A Ga atom (bonded to 4 O at 1.82 to 1.86 Å) (the 3rd highest in coupling of 3 such) in amorphous Ga-Zn mixed oxide with a molar Ga-to-Zn ratio of 5:1 (defect-free, quenched sample 3) was studied in r²SCAN (remark: such values missed their lab check; a learned potential made the glass), where its nuclear quadrupole coupling constant C_Q of ⁷¹Ga equals -10.7 MHz and its electric-field-gradient (EFG) asymmetry η equals 0.30. Within r²SCAN+rVV10, the band of the O-H stretch of weakly hydrogen-bonded OH bonded to Si (the 3rd highest in wavenumber of 3 such; one mode per cell) at the reacting site after the step O-H* + HfI4 → O-HfI3* + HI on Q³ α-cristobalite SiO$_{2}$(101) surface (4.9 SiOH nm⁻²) (1.6 nm² cell) (remark: such values missed their lab check in r2SCAN+rVV10; the product may have lower forms; rough for a hydrogen-bonded group) is found to have an anharmonic frequency (Morse estimate) of 3392 cm⁻¹. Within r²SCAN+rVV10, nitrogen adatom on a clean rhenium (0001) surface (coverage 0.95 per nm²) is found to have a shortest interfacial N-Re bond, adsorbate N to substrate Re of 1.95 Å. the earliest first-order saddle point in the aqueous hydrolysis of the Si-Si linkage of SiH$_{2}$(SiH$_{3}$)-SiH$_{3}$, a cluster representing silicon (6 further explicit waters, in pure water, direct path with no adduct; at this point: Si-O forms, Si-Si breaks and 2 H transfers) was studied in ωB97M-V/SMD//B3LYP-D4, where its WBI of the Si–Si bond to the leaving group equals 0.49, its IAO charge on the central Si atom equals 0.67 e, its IAO charge on the leaving Si equals -0.06 e and its WBI(Si–O, forming) equals 0.53. An O atom (bonded to 1 In, 1 Ga and 1 Zn; 3.86 Å from the defect) at an O vacancy holding one H (charge +1; as H on metal; the missing O was bonded to 1 In and 2 Ga; nearest metals Ga at 2.0 Å, In at 2.1 Å, Ga at 2.2 Å, Ga at 3.1 Å and In at 3.6 Å) in a-In–Ga–Zn–O with cation ratio In:Ga:Zn = 1:4:1 was studied in LAK on r²SCAN geometries (remark: such values missed their lab check; a learned potential made the glass), where its ¹⁷O QCC (C_Q) equals 4.79 MHz. A ruthenium-on-hafnium substitution (Ru$_{\mathrm{Hf}}$) in hafnium carbide [No. 225] (rich limits set by the pure elements or spontaneous vacancies, ignoring other compounds) was studied in PBEsol on r²SCAN geometries (remark: not checked against measurements), where its Ru impurity formation energy in the Hf-rich limit, referenced to bulk Ru equals 3.38 eV and its Ru impurity formation energy in the C-rich limit, referenced to bulk Ru equals 2.16 eV. Within r²SCAN ΔSCF, the hydrogen-hydrogen pair (H$_{\mathrm{i}}$–H$_{\mathrm{i}}$) in zinc blende cadmium telluride (charge 0, atom: Te with 4 Cd at 2.83 to 2.86 Å, 3.3 Å from the defect) (remark: such values missed their lab check, which had only other elements) is found to have a Te 3d core-level shift relative to the perfect crystal of -0.04 eV, a Te 3d initial-state CLS vs. defect-free bulk of -0.04 eV and a screening contribution to the Te 3d binding-energy shift with respect to the pristine crystal of 0.00 eV. The reaction Ta-N + NH3 → Ta-NH2 + H-N of one molecule with one Ta-N bond in amorphous Ta3N5 (at the bond with the lowest transition state found) was studied in r²SCAN+rVV10 (remark: barely checked against measurements; a learned potential made the glass; probably about 0.2 eV too low, to judge by coupled cluster on molecules; the search is unsure in glasses with a metal; the molecule may have easier ways to react; the attacked bond doesn't fully break; includes the molecule's move from another atom, where it may react more easily), where its energy barrier relative to the most stable pre-reaction complex at the bond equals 0.53 eV. Within HISS + one-dimensional multiphonon theory with HSE06 coupling, a nickel-on-zirconium substitution (Ni$_{\mathrm{Zr}}$) in baddeleyite (zirconia) (net spin 2 μB at charge 0 and 1 μB at charge -1) (remark: the same atoms are lower as another defect; a lower electronic state was found; the host also self-traps holes; from an extrapolated curve; near or past the s-wave limit, so it only shows fast capture; such values missed their lab check badly, and real capture can be far faster) is found to have a direct NMP hole capture cross section, 300 K, charge state -1 of 3.4e-13 cm². Within r²SCAN, a Ga atom (bonded to 5 O; 3.77 Å from the defect) at interstitial H (charge +1; as a hydroxyl; nearest metals Ga at 2.3 Å, Ga at 2.6 Å, Ga at 2.7 Å, Ga at 2.7 Å and Ga at 2.9 Å) in am-Ga$_{2}$O$_{3}$ (remark: not checked against measurements; a learned potential made the glass; without the cell's charged background, about 0.2 eV higher per unit of positive charge; with the core hole its sign may differ) is found to have an initial-state gallium 1s core-electron binding energy minus its mean value in the film without defects of 0.32 eV and a Ga 1s binding energy shift without final-state effects, relative to the same atom in the absence of the defect of 0.14 eV. Interstitial carbon (C$_{\mathrm{i}}$) in zinc blende gallium arsenide [No. 216] (net spin 1 μB at charge +1 and 2 μB at charge 0, in a metastable form at charge +1) was studied in HISS (remark: the spin is unsure; this method missed its lab check), where its ε(+1/0) − E$_{v}$ equals 0.26 eV and its E$_{c}$ − ε(+1/0) equals 1.46 eV. the gas-phase reaction GaMe2(StBu) → GaMe2(SH) + Me2C=CH2 was studied in transition-state theory on r²SCAN-D4//PBE0-D3(BJ) (remark: not checked against measurements), where its log10 of the high-pressure-limit unimolecular rate constant k∞ in s⁻¹ at 400 °C equals -0.9. Within PBE0-D3(BJ)/SMD//B3LYP-D4, the aqueous oxidation of the Ga-As bond of GaCl2(H2O)-AsH2 (a cluster model of GaAs) by Br2 (3 further explicit waters, etchant at 1 mol/L, multistep oxidation) (remark: this method missed its lab check; includes the metal's uptake of water; the metal may hold too few waters) is found to have a Gibbs energy of the intermediate relative to the separated reactants (with the bond whole and no new group other than water on the metal after the oxidant has split, 25 °C) of -154.1 kJ/mol. a bilayer of SnSSe (Se-Sn-S from the bottom) on GaSe midway between AbbA BcA and AbbA CaB stacking (sites lettered from the bottom, anions in capitals, strained to a common lattice) was studied in r²SCAN+rVV10 (remark: not checked against measurements), where its E$_{rel}$ vs. AbbA BcA stacking equals 15.51 meV per unit cell, its van der Waals gap (distance between facing atomic planes) equals 3.375 Å and its potential step ΔV (upper minus lower vacuum) equals -336.1 mV. the dissociation of adsorbed SiBrI$_{2}$ to adsorbed SiBrI and I on Sc/Si-terminated ScSi(010) (unit cell with c < a < b) was studied in harmonic transition-state theory on optB88-vdW//rev-vdW-DF2 (remark: the same calculation in rev-vdW-DF2 missed its lab check on barriers; further bonds break past the saddle), where its log10 of the forward rate coefficient in s⁻¹ at 200 °C equals 12.1, its log10 of the forward rate coefficient in s⁻¹ at 300 °C equals 12.2, its log10 of the forward rate coefficient in s⁻¹ at 400 °C equals 12.2 and its log10 k$_{b}$ (s⁻¹ per site, unit coverages) at 300 °C equals 3.0. A Zn atom (neighbours O at 1.91, 1.96, 2.02 and 2.11 Å; nearest metal Zn at 2.77 Å; 2.35 Å from the defect) at interstitial H (charge +1; as a hydroxyl; nearest metals Zn at 2.2 Å, Zn at 2.4 Å, Zn at 2.4 Å, Zn at 2.5 Å and Zn at 3.2 Å) in amorphous In-Ga-Zn oxide (In:Ga:Zn = 2:1:3) was studied in LAK ΔSCF on r²SCAN geometries (remark: not checked against measurements; a learned potential made the glass; includes a lasting rearrangement of the glass; without the cell's charged background, about 0.2 eV higher per unit of positive charge), where its core-electron binding energy shift ΔCEBE of Zn 2p from the Zn mean in the defect-free film equals 0.42 eV. Within r²SCAN+rVV10, Ba- and Ta-codoped o-HfO$_{2}$ (Pca2₁), Ba at 3.12% and Ta at 6.25% of the cation sublattice (stress-free, one quasi-random Hf29Ta2BaO64 cell) is found to have an effective coordination number (ECN) of O of 3.3 and a mean O bond length of 2.125 Å. Within HSE06 on r²SCAN geometries, an O atom (bonded to 1 In, 1 Ga and 2 Zn; 3.73 Å from the defect) (the lower in coupling of 2 such) at an O vacancy (charge +2; the missing O was bonded to 2 In and 1 Zn; nearest metals In at 1.7 Å, In at 2.4 Å, Zn at 2.8 Å, Ga at 3.1 Å and Zn at 3.5 Å) in a-In–Ga–Zn–O with cation ratio In:Ga:Zn = 2:1:2 (remark: such values missed their lab check; a learned potential made the glass) is found to have a ¹⁷O QCC (C_Q) of -1.70 MHz. An O atom (bonded to 1 In and 3 Zn; 3.86 Å from the defect) at interstitial H (charge -1; as H on metal; nearest metals Zn at 1.7 Å, In at 2.0 Å, Zn at 2.7 Å, In at 2.8 Å and Zn at 2.9 Å) in amorphous In-Zn mixed oxide with a molar In-to-Zn ratio of 1:2 was studied in HSE06 on r²SCAN geometries (remark: such values missed their lab check; a learned potential made the glass; usually not the lowest form at this charge; includes a lasting rearrangement of the glass), where its ¹⁷O QCC (C_Q) equals 1.41 MHz. complex of one oxygen vacancy and 2 fluorine atoms near the m-HfO$_{2}$(001)/a-SiO$_{2}$ interface (2.5 Å into the monoclinic HfO2 from interface 1) was studied in HISS (remark: one site in one model; not checked against measurements), where its binding energy of 2 F relative to free atoms (positive = bound), in charge state +2 before and after equals 6.09 eV, its binding energy of 2 F relative to free atoms (positive = bound), in charge state +1 before and after equals 8.97 eV, its binding energy of 2 F relative to free atoms (positive = bound), in charge state 0 before and after equals 11.38 eV, its binding energy (positive if bound) relative to 2 free F atoms (Fermi level at the VBM of monoclinic HfO2) equals 6.09 eV, its binding energy (positive if bound) relative to 2 free F atoms (Fermi level at mid-gap of monoclinic HfO2) equals 9.64 eV and its binding energy (positive if bound) relative to 2 free F atoms (Fermi level at the CBM of monoclinic HfO2) equals 10.47 eV. An F atom (bonded to 3 Zn of the surface) of reacted F2 (split into 2 × F (on Zn)) on wurtzite ZnO(10-10) fluorinated to 11.9 F/nm² (coverage 0.75 per nm²) was studied in HSE06 ΔSCF on r²SCAN+rVV10 geometries (remark: its lab check passed, but had no case like this; the surface is metastable, as it has a lower form; other products may be lower), where its binding energy E$_{b}$ of the fluorine 1s level with respect to the vacuum level of the surface without adsorbates (calibrated to one measured line) equals 691.99 eV. The zirconium-zirconium pair (Zr$_{\mathrm{Al}}$–Zr$_{\mathrm{Al}}$) in wurtzite aluminum nitride [No. 186] (charge +1, spin 1/2, about Cs symmetry) was studied in r²SCAN on HSE06 geometries, where its total net spin on aluminum atoms equals 0.12 electrons, its total net spin on nitrogen atoms equals 0.29 electrons and its total net spin on zirconium atoms equals 0.59 electrons. The ligand transfer F* + HI → I* + HF, which hands I to a top Al atom (originally bonded to 2 O and 2 F) on a-Al$_{2}$O$_{3}$ with an areal fluorine density of 7.2×10¹⁴ cm⁻² (1.11 nm² cell) was studied in ωB97M-V//r²SCAN+rVV10 (remark: r2SCAN+rVV10 missed its lab check on barriers; a lower path may exist; one patch of a glass that a learned potential made; the barrier may be largely the molecule's release from another site; the surface is metastable, as it has a lower form), where its intrinsic barrier from the adsorbed state equals 1.03 eV, its transition state energy with respect to the separated reactants equals 0.46 eV, its E$_{TS}$ − E$_{products}$(ads) equals 0.30 eV and its overall activation barrier including product desorption (maximum energy increase from any state to a subsequent one) equals 1.03 eV. Within LAK on r²SCAN geometries, an O atom (neighbours In at 2.09 Å (which has 5 O), In at 2.12 Å (5 O), In at 2.24 Å (6 O), In at 2.50 Å (5 O); 2.54 Å from the defect) at interstitial H (charge -1; as H on metal; nearest metals In at 1.8 Å, In at 2.2 Å, In at 2.8 Å, In at 3.0 Å and In at 3.3 Å) in amorphous In-Zn oxide (In:Zn = 5:1) (remark: such values missed their lab check; a learned potential made the glass; the structure isn't a minimum in HSE06; usually not the lowest form at this charge; the sign means little, as η is near 1) is found to have a ¹⁷O QCC (C_Q) of 3.19 MHz and an electric-field-gradient (EFG) asymmetry η of 0.99.